First-principles data

ZnInPS (space group R3m, no. 160), phosphorus-site oxygen / r²SCAN with HSE06 band edges (remark: further charges may be stable) / ε(+1/-1) − E_v 1.41 eV / E_c − ε(+1/-1) 0.28 eV
Ba4PtTi2O10 (space group Cmce, no. 64), interstitial oxygen / r²SCAN with HSE06 band edges (remark: further charges may be stable) / ε(0/-2) − E_v 2.15 eV / E_c − ε(0/-2) 1.56 eV
AgCu2NbSe4 (space group P-42m, no. 111), niobium-site vanadium / r²SCAN+rVV10 with HSE06 band edges / ε(0/-1) − E_v 1.68 eV / E_c − ε(0/-1) 0.34 eV
Bi2Pt2O7 pyrochlore, oxygen-site chlorine, site 48f at 0.42 0.12 0.12 / HSE06 (remark: further charges may be stable) / ε(+1/0) − E_v 1.57 eV / E_c − ε(+1/0) 0.52 eV
Be2Si2AsP3 (space group C2, no. 5), beryllium-site lithium / DD-RSH-CAM / ε(0/-1) − E_v 0.06 eV / E_c − ε(0/-1) 1.69 eV
Sr2SnS4 (space group Ama2, no. 40), sulfur-site fluorine, site 4b at 0.25 0.07 0.81 / HSE06 / ε(+1/-1) − E_v 2.27 eV / E_c − ε(+1/-1) 1.34 eV
TbHo3S6 (space group P2_1/m, no. 11), sulfur-site fluorine, site 2e at 0.81 0.25 0.25 / r²SCAN with HSE06 band edges (remark: 4f levels left out) / ε(+1/0) − E_v 1.86 eV / E_c − ε(+1/0) 0.04 eV
monoclinic ZrO2 (space group P21/c), Cl on O's site next to N on O's site / r²SCAN (remark: Cl_O–N_O(+5) may not be converged) / ε(+5/+3) − E_v 0.54 eV
rutile TiO2 (space group P42/mnm), F on O's site next to Mg on Ti's site / HSE06 (remark: sensitive to the host's soft mode; the host may rearrange around F_O–Mg_Ti(+1)) / ε(+1/-1) − E_v 0.44 eV / E_c − ε(+1/-1) 2.95 eV
SrLaAsSe (space group R3m, no. 160), missing lanthanum atom / r²SCAN+rVV10 with HSE06 band edges / ε(+3/+2) − E_v 0.15 eV / E_c − ε(+3/+2) 1.22 eV / ε(+2/+1) − E_v 0.60 eV / E_c − ε(+2/+1) 0.77 eV / ε(+1/-3) − E_v 0.85 eV / E_c − ε(+1/-3) 0.51 eV
Cs2Ac2ZrSe6 (space group C2/m, no. 12), missing actinium atom / HSE06 / ε(+3/+1) − E_v 0.67 eV / E_c − ε(+3/+1) 2.01 eV / ε(+1/-1) − E_v 1.10 eV / E_c − ε(+1/-1) 1.58 eV / ε(-1/-3) − E_v 1.57 eV / E_c − ε(-1/-3) 1.11 eV
Cd2SnGeP4 (space group I-4, no. 82), missing cadmium atom, site 2c at 0 0.5 0.25 / DD-RSH-CAM (remark: further charges may be stable) / ε(+2/-2) − E_v 0.52 eV / E_c − ε(+2/-2) 0.91 eV
fluorite CaF2, calcium-site sodium next to calcium-site lanthanum / HSE06 (remark: the host may rearrange around La_Ca–Na_Ca(-2)) / ε(-1/-2) − E_v 9.14 eV / E_c − ε(-1/-2) 0.31 eV
Rb2Ag4S3 (space group C2/m, no. 12), missing sulfur atom, site 4i at 0.03 0 0.77 / DD-RSH-CAM (remark: further charges may be stable) / ε(+2/+1) − E_v 0.75 eV / E_c − ε(+2/+1) 0.64 eV / ε(+1/0) − E_v 0.78 eV / E_c − ε(+1/0) 0.62 eV
Sc2(SeO3)3 (space group P63/m), C on O's site, site 12i at 0.17 0.75 0.58 / DD-RSH-CAM (remark: further charges may be stable) / ε(0/-2) − E_v 5.40 eV / E_c − ε(0/-2) 2.59 eV
Y3ONS2 (space group C2/m), Mg on Y's site, site 4i at 0.2 0 0.67 / HSE06 (remark: further charges may be stable) / ε(0/-1) − E_v 0.73 eV / E_c − ε(0/-1) 2.51 eV